According to r²SCAN-D4/SMD//B3LYP-D4, the aqueous oxidation of the Si-H bond of Si-H on the dimer of a nine-atom cage cut from Si(100) and capped with H (a cluster model of silicon) by peracetic acid (extra explicit H2O: 3, etchant: 1 mol/L, mechanism: one-step oxidation) (remark: this method missed its lab check; the change with temperature is unreliable; B3LYP-D4 and ωB97M-V disagree, so the saddle may be misplaced) has a log10 of the Eyring rate per bond in s⁻¹ (80 °C, 1 mol/L of etchant) of 0.9.
At the LC-ωPBE-D3(BJ)/SMD//B3LYP-D4 level, the cleavage of the Si–Ge bond by HF in water for the SiH(GeH₃)F-GeH₃ cluster model of SiGe (3 added explicit waters, c(etchant) = 1 mol/L, along the associative path) (remark: this method missed its lab check; the change with temperature is unreliable; ωB97M-V's barriers for Ge and SiGe are far above those from measured etch rates) shows a log10 of the Eyring rate per bond in s⁻¹ (80 °C, 1 mol/L of etchant) of -3.3.
According to PBE0-D3(BJ)/SMD//B3LYP-D4, the aqueous cleavage of the Ge-Si bond of Ge(SiH3)(OH)2-SiH3 (a cluster model of SiGe) by HF2⁻ with NH4⁺ (3 further explicit waters, etchant at 1 mol/L, its parts already together, associative path) (remark: this method missed its lab check; the change with temperature is unreliable; ωB97M-V's barriers for Ge and SiGe are far above those from measured etch rates) has a log10 of the Eyring rate per bond in s⁻¹ (80 °C, 1 mol/L of preassociated etchant) of -7.9.
At the r²SCAN-D4/SMD//B3LYP-D4 level, the aqueous oxidation of the Si-Si bond of SiH3-SiH3 (a cluster model of silicon) by HO2⁻ (3 extra explicit H2O, [etchant] = 1 M, multistep oxidation pathway) (remark: this method missed its lab check; the change with temperature is unreliable) shows a log10 of the Eyring rate per bond in s⁻¹ (80 °C, 1 mol/L of etchant) of 6.8.
At the LC-ωPBE-D3(BJ)/SMD//B3LYP-D4 level, the cleavage of the Ge–H bond in Ge(OH)₃-H by aqueous HF (3 added explicit waters, c(etchant) = 1 mol/L, along the associative path) (remark: this method missed its lab check; the change with temperature is unreliable; ωB97M-V's barriers for Ge and SiGe are far above those from measured etch rates) shows a log10 of the Eyring rate per bond in s⁻¹ (80 °C, 1 mol/L of etchant) of -7.4.
According to PBE0-D3(BJ)/SMD//B3LYP-D4, the aqueous cleavage of the Si-O bond of Si(CH3)3-OSi(CH3)2(OSi(CH3)3) by OH⁻ (3 added explicit waters, c(etchant) = 1 mol/L, along the associative path) (remark: this method missed its lab check; the change with temperature is unreliable) has a log10 of the Eyring rate per bond in s⁻¹ (80 °C, 1 mol/L of etchant) of -3.0.
At the PBE0-D3(BJ)/SMD//B3LYP-D4 level, the aqueous cleavage of the Si-Si bond of SiH2(OH)-SiH2BH3⁻ (a cluster model of boron-doped silicon) by F⁻ (3 added explicit waters, c(etchant) = 1 mol/L, along the associative path) (remark: this method missed its lab check; the change with temperature is unreliable; continuum solvation is poor at so high a charge) shows a log10 of the Eyring rate per bond in s⁻¹ (80 °C, 1 mol/L of etchant) of -7.8.
At the r²SCAN-D4/SMD//B3LYP-D4 level, the Si–O bond-breaking reaction in the etching of SiGe oxide by aqueous HF with H₃O⁺, modeled by the SiF₃-OGe(OH)₃ cluster (3 additional explicit water molecules, 1 M preassociated etchant, associative pathway) (remark: this method missed its lab check; the change with temperature is unreliable) shows a log10 of the Eyring rate per bond in s⁻¹ (80 °C, 1 mol/L of preassociated etchant) of 6.2.
At the LC-ωPBE-D3(BJ)/SMD//B3LYP-D4 level, the reaction of OH⁻ with GeH(GeH₃)₂-H (a germanium cluster model) in water that breaks the Ge–H bond (2 added explicit waters, c(etchant) = 1 mol/L, along the associative path) (remark: this method missed its lab check; the change with temperature is unreliable; rough, as its top isn't a saddle; ωB97M-V's barriers for Ge and SiGe are far above those from measured etch rates) shows a log10 of the Eyring rate per bond in s⁻¹ (80 °C, 1 mol/L of etchant) of -5.7.
At the ωB97M-V/C-PCM//B3LYP-D4 level, the aqueous cleavage of the Ge-Si bond of Ge(SiH3)F2-SiH3 (a cluster model of SiGe) by HF (3 further explicit waters, etchant at 1 mol/L, direct path with no adduct) (remark: this method missed its lab check; the change with temperature is unreliable; ωB97M-V's barriers for Ge and SiGe are far above those from measured etch rates) shows a log10 of the Eyring rate per bond in s⁻¹ (80 °C, 1 mol/L of etchant) of -13.4.
At the r²SCAN-D4/SMD//B3LYP-D4 level, the aqueous cleavage of the Si-Si bond of SiH(NH2)2-SiH3 (a cluster model of silicon-rich nitride) by OH⁻ (3 added explicit waters, c(etchant) = 1 mol/L, along the associative path) (remark: this method missed its lab check; the change with temperature is unreliable) shows a log10 of the Eyring rate per bond in s⁻¹ (80 °C, 1 mol/L of etchant) of 5.5.
At the PBE0-D3(BJ)/SMD//B3LYP-D4 level, the aqueous cleavage of the Si-O bond of SiF3-OSiH3 (a cluster model of SiO2) by water (helped by F⁻) (3 further explicit waters, etchant at 1 mol/L, associative path) (remark: this method missed its lab check; the change with temperature is unreliable) shows a log10 of the Eyring rate per bond in s⁻¹ (80 °C, 1 mol/L of etchant) of 4.3.
At the r²SCAN-D4/SMD//B3LYP-D4 level, hydrolysis of the Si–O bond in the SiO₂ cluster model Si(OSiH₃)(OH)₂-OSiH₃ by H2O in aqueous solution (3 additional explicit water molecules, pure water, associative mechanism) (remark: this method missed its lab check; the change with temperature is unreliable) shows a log10 of the Eyring rate per bond in s⁻¹ (80 °C, in pure water) of -0.3 and a log10 of the Eyring rate per bond in s⁻¹ (160 °C, in pure water) of 0.2.
According to r²SCAN-D4/SMD//B3LYP-D4, the aqueous cleavage of the Si-C bond of Si(OSiH3)3-CH3 (a cluster model of a low-k organosilicate) by OH⁻ (3 further explicit waters, etchant at 1 mol/L, associative path) (remark: this method missed its lab check; the change with temperature is unreliable; B3LYP-D4 and ωB97M-V disagree, so the saddle may be misplaced) has a log10 of the Eyring rate per bond in s⁻¹ (80 °C, 1 mol/L of etchant) of -8.1.
At the ωB97M-V/C-PCM//B3LYP-D4 level, neutral hydrolysis of the Si–C bond of the SiC or SiCO model cluster Si(OH)₃-C(SiH₃)₃ in water (+3 explicit H2O, pure H2O, direct, no adduct) (remark: this method missed its lab check; the change with temperature is unreliable) shows a log10 of the Eyring rate per bond in s⁻¹ (80 °C, in pure water) of -8.5 and a log10 of the Eyring rate per bond in s⁻¹ (160 °C, in pure water) of -6.2.
According to r²SCAN-D4/SMD//B3LYP-D4, Si–O bond cleavage in Si(OH)₂F-OSiH₃ (a cluster model of SiO₂) by HF₂⁻ in aqueous solution (3 added explicit waters, c(etchant) = 1 mol/L, along the associative path) (remark: this method missed its lab check; the change with temperature is unreliable) has a log10 of the Eyring rate per bond in s⁻¹ (80 °C, 1 mol/L of etchant) of 6.6.
At the PBE0-D3(BJ)/SMD//B3LYP-D4 level, Si-H scission by HF (aq., Si(GeH₃)(SiH₃)(OH)-H cluster for SiGe) (3 added explicit waters, c(etchant) = 1 mol/L, along the associative path) (remark: this method missed its lab check; the change with temperature is unreliable) shows a log10 of the Eyring rate per bond in s⁻¹ (80 °C, 1 mol/L of etchant) of 2.3.
At the PBE0-D3(BJ)/SMD//B3LYP-D4 level, the aqueous cleavage of the Si-Si bond of SiH3-SiH3 (a cluster model of silicon) by HF with H3O⁺ (explicit solvation by 3 extra waters, 1 molar etchant in preassociated form, direct channel, not via an adduct) (remark: this method missed its lab check; the change with temperature is unreliable) shows a log10 of the Eyring rate per bond in s⁻¹ (80 °C, 1 mol/L of preassociated etchant) of -8.5.
According to PBE0-D3(BJ)/SMD//B3LYP-D4, the aqueous cleavage of the Si-O bond of Si(CH2SiH3)(OH)2-OSiH3 (a cluster model of a low-k film or a silane's monolayer) by F⁻ (3 added explicit waters, c(etchant) = 1 mol/L, along the associative path) (remark: this method missed its lab check; the change with temperature is unreliable) has a log10 of the Eyring rate per bond in s⁻¹ (80 °C, 1 mol/L of etchant) of 0.9.
According to ωB97M-V/C-PCM//B3LYP-D4, the aqueous cleavage of the Si-N bond of Si(OH)F2-NHSiH3 (a cluster model of silicon nitride) by HF (3 further explicit waters, etchant at 1 mol/L, associative path) (remark: this method missed its lab check; the change with temperature is unreliable; ωB97M-V's Si-N barriers are far below those from measured etch rates) has a log10 of the Eyring rate per bond in s⁻¹ (80 °C, 1 mol/L of etchant) of 5.2.
According to ωB97M-V/C-PCM//B3LYP-D4, Si–N bond cleavage by F⁻ in the silicon nitride cluster model Si(NH₂)₃-NHSiF₃ in aqueous solution (3 added explicit waters, c(etchant) = 1 mol/L, along the associative path) (remark: this method missed its lab check; the change with temperature is unreliable; ωB97M-V's Si-N barriers are far below those from measured etch rates) has a log10 of the Eyring rate per bond in s⁻¹ (80 °C, 1 mol/L of etchant) of -0.5.
According to PBE0-D3(BJ)/SMD//B3LYP-D4, Si–N bond cleavage by F⁻ in the silicon nitride cluster model Si(NHSiH₃)(OH)₂-NHSiH₃ in aqueous solution (3 added explicit waters, c(etchant) = 1 mol/L, along the associative path) (remark: this method missed its lab check; the change with temperature is unreliable; ωB97M-V's Si-N barriers are far below those from measured etch rates) has a log10 of the Eyring rate per bond in s⁻¹ (80 °C, 1 mol/L of etchant) of 1.4.
According to r²SCAN-D4/SMD//B3LYP-D4, the aqueous cleavage of the Ge-O bond of Ge(GeH3)3-OH (a cluster model of germanium) by HF (3 further explicit waters, etchant at 1 mol/L, direct path with no adduct) (remark: this method missed its lab check; the change with temperature is unreliable) has a log10 of the Eyring rate per bond in s⁻¹ (80 °C, 1 mol/L of etchant) of 1.5.
At the ωB97M-V/C-PCM//B3LYP-D4 level, HF-induced Si–C bond scission in Si(CH₃)₂(OH)–CH₃ (low-k OSG cluster model) in water (3 extra explicit H2O, [etchant] = 1 M, dissociative mechanism) (remark: this method missed its lab check; the change with temperature is unreliable) shows a log10 of the Eyring rate per bond in s⁻¹ (80 °C, 1 mol/L of etchant) of -13.1.